Calculated properties

As on Si's site next to interstitial H in 4H-SiC (P63mc) (on the hexagonal site of Si, net spin 0 μB at charge +2 and 1 μB at charge +1, in a metastable form at charge +1) was studied in r2SCAN + one-dimensional multiphonon theory with HSE06 coupling (remark: a lower electronic state was found; one charge is never the lowest (negative U); the pair isn't bound at some charges; one vibration describes it poorly; such values missed their lab check badly, and real capture can be far faster), where its direct multiphonon capture cross-section at 300 K (hole capture at charge +1) equals 3e-19 cm².

A substitutional osmium impurity at the gallium site in beta-Ga2O3 (C2/m) (6-coordinate Ga site, mean Ga–O bond length 2.00 Å, spin-only moments 3 μB (charge +2) and 2 μB (charge +1)) was studied in HSE06 + one-dimensional multiphonon theory (remark: other routes probably dominate; depends on where the coupling is taken; such values missed their lab check badly, and real capture can be far faster), where its direct multiphonon capture cross-section at 300 K (electron capture at charge +2) equals 4e-19 cm², its direct multiphonon capture cross-section at 150 K (electron capture at charge +2) equals 1.8e-19 cm², its direct multiphonon capture cross-section at 450 K (electron capture at charge +2) equals 1.5e-18 cm², its direct multiphonon capture coefficient at 300 K (electron capture at charge +2) equals 9e-12 cm³/s and its activation energy of the capture cross-section near 300 K (electron capture at charge +2) equals 0.07 eV.

A vacant germanium site in alpha-quartz GeO2 (P3_121) (μ_tot(q = -1) = 1 μB, μ_tot(q = -2) = 0 μB, q = -1 in a metastable atomic configuration) was studied in DD-r2SCAN + one-dimensional multiphonon theory with HSE06 coupling (remark: one charge is never the lowest (negative U); the carrier changes its orbital on the way; one vibration describes it poorly; such values missed their lab check badly, and real capture can be far faster), where its direct multiphonon capture cross-section at 300 K (electron capture at charge -1) equals 3.3e-24 cm².

Sr on Hf's site in HfO2 (Pca21) (net spin 1 μB at charge +1 and 0 μB at charge 0) was studied in r2SCAN + one-dimensional multiphonon theory with HSE06 coupling (remark: the same atoms are lower as another defect; from an extrapolated curve; such values missed their lab check badly, and real capture can be far faster), where its direct multiphonon capture cross-section at 300 K (hole capture at charge 0) equals 2.9e-17 cm².

Within r2SCAN + one-dimensional multiphonon theory with HSE06 coupling, O on N's site in wurtzite AlN (P63mc) (net spin 0 μB at charge +1 and 1 μB at charge 0) (remark: one charge is never the lowest (negative U); from an extrapolated curve; such values missed their lab check badly, and real capture can be far faster) is found to have a direct multiphonon capture cross-section at 300 K (electron capture at charge +1) of 2e-15 cm².

Interstitial Pt in diamond cubic Si (Fd-3m) (net spin 1 μB at charge +1 and 0 μB at charge 0) was studied in HISS + one-dimensional multiphonon theory with HSE06 coupling (remark: from an extrapolated curve; near or past the s-wave limit, so it only shows fast capture; such values missed their lab check badly, and real capture can be far faster), where its direct multiphonon capture cross-section at 300 K (hole capture at charge 0) equals 2.1e-13 cm².

The complex formed by a substitutional lanthanum impurity at the zirconium site and a vacant oxygen site in ordered Hf0.5Zr0.5O2 (Pc) (O position, neighbour shell 1 Hf + 2 Zr averaging 2.11 Å, spin moment 1 μB at q = +2, 0 μB at q = +1) was studied in HISS + one-dimensional multiphonon theory with HSE06 coupling (remark: the host also self-traps holes; from an extrapolated curve; such values missed their lab check badly, and real capture can be far faster), where its direct multiphonon capture cross-section at 300 K (hole capture at charge +1) equals 1.3e-16 cm².

Within r2SCAN + one-dimensional multiphonon theory with HSE06 coupling, the complex formed by a substitutional germanium impurity at the gallium site and a substitutional manganese impurity at the gallium site in wurtzite GaN (P6_3mc) (total magnetization (μB): 4 for q = +1, 5 for q = 0) (remark: other routes probably dominate; such values missed their lab check badly, and real capture can be far faster) is found to have a direct multiphonon capture cross-section at 300 K (electron capture at charge +1) of 1e-17 cm².

Within HSE06 + one-dimensional multiphonon theory, Cu on Ga's site in CuAu-I ordered InGaAs2 (P-4m2) (net spin 1 μB at charge -1 and 0 μB at charge -2) (remark: other routes probably dominate; such values missed their lab check badly, and real capture can be far faster) is found to have a direct multiphonon capture cross-section at 300 K (electron capture at charge -1) of 1.1e-19 cm², a direct multiphonon capture cross-section at 150 K (electron capture at charge -1) of 8.5e-20 cm², a direct multiphonon capture cross-section at 450 K (electron capture at charge -1) of 1.1e-19 cm², a direct multiphonon capture coefficient at 300 K (electron capture at charge -1) of 6.6e-12 cm³/s and an activation energy of the capture cross-section near 300 K (electron capture at charge -1) of 0.00 eV.

Within DD-r2SCAN + one-dimensional multiphonon theory with HSE06 coupling, Al on Y's site in cubic Y2O3 (Ia-3) (on the Y site with 6 O neighbours at a mean 2.28 Å, net spin 0 μB at charge 0 and 1 μB at charge -1) (remark: from an extrapolated curve; such values missed their lab check badly, and real capture can be far faster) is found to have a direct multiphonon capture cross-section at 300 K (electron capture at charge 0) of 3.5e-14 cm².

A vacant oxygen site in theta-Al2O3 (3-coordinate O site, mean O–Al bond length 1.83 Å, spin-only moments 1 μB (charge +1) and 0 μB (charge 0), charge 0 in a higher-lying local minimum) was studied in r2SCAN + one-dimensional multiphonon theory with HSE06 coupling (remark: one charge is never the lowest (negative U); other routes probably dominate; such values missed their lab check badly, and real capture can be far faster), where its direct multiphonon capture cross-section at 300 K (electron capture at charge +1) equals 2.3e-16 cm².

Hydrogen at an interstitial site in BN (F-43m) (total magnetization (μB): 0 for q = +1, 1 for q = 0) was studied in HISS + one-dimensional multiphonon theory with HSE06 coupling (remark: such values missed their lab check badly, and real capture can be far faster), where its direct multiphonon capture cross-section at 300 K (electron capture at charge +1) equals 1.7e-15 cm².

A substitutional chromium impurity at the gallium site in cubic GaSb (total magnetization (μB): 3 for q = 0, 4 for q = -1) was studied in HSE06 + one-dimensional multiphonon theory (remark: may be a broken-symmetry spin state; from an extrapolated curve; such values missed their lab check badly, and real capture can be far faster), where its direct multiphonon capture cross-section at 300 K (hole capture at charge -1) equals 2.2e-14 cm², its direct multiphonon capture cross-section at 150 K (hole capture at charge -1) equals 5.9e-15 cm², its direct multiphonon capture coefficient at 300 K (hole capture at charge -1) equals 3.9e-07 cm³/s and its activation energy of the capture cross-section near 300 K (hole capture at charge -1) equals 0.03 eV.

Hf on In's site next to a vacancy of Ga in InGaZnO4 (P2/m) (with its cations ordered, on the In site with 6 O neighbours at a mean 2.19 Å, net spin 3 μB at charge +3 and 2 μB at charge +2) was studied in HISS + one-dimensional multiphonon theory with HSE06 coupling (remark: the same atoms are lower as another defect; the spin is unsure; an unsure charge correction; from an extrapolated curve; other routes probably dominate; such values missed their lab check badly, and real capture can be far faster), where its direct multiphonon capture cross-section at 300 K (electron capture at charge +3) equals 1.5e-19 cm².

Within HSE06 + one-dimensional multiphonon theory, a substitutional germanium impurity at the magnesium site in MgO (Fm-3m) (total magnetization (μB): 0 for q = +2, 1 for q = +1) (remark: one charge is never the lowest (negative U); from an extrapolated curve; near or past the s-wave limit, so it only shows fast capture; such values missed their lab check badly, and real capture can be far faster) is found to have a direct multiphonon capture cross-section at 300 K (electron capture at charge +2) of 5.4e-12 cm², a direct multiphonon capture cross-section at 150 K (electron capture at charge +2) of 1.1e-11 cm², a direct multiphonon capture cross-section at 450 K (electron capture at charge +2) of 3.4e-12 cm², a direct multiphonon capture coefficient at 300 K (electron capture at charge +2) of 0.00011 cm³/s and an activation energy of the capture cross-section near 300 K (electron capture at charge +2) of -0.03 eV.

Nitrogen at an interstitial site in baddeleyite (ZrO2) (μ_tot(q = +1) = 0 μB, μ_tot(q = 0) = 1 μB, q = +1 in a metastable atomic configuration) was studied in DD-r2SCAN + one-dimensional multiphonon theory with HSE06 coupling (remark: a lower electronic state was found; one charge is never the lowest (negative U); one vibration describes it poorly; from an extrapolated curve; other routes probably dominate; such values missed their lab check badly, and real capture can be far faster), where its direct multiphonon capture cross-section at 300 K (electron capture at charge +1) equals 6.1e-19 cm².